- SnPtSe4 in P2/c, -2.4% uniaxial strain along [010]: HSE06 computed smallest direct gap 0.687 eV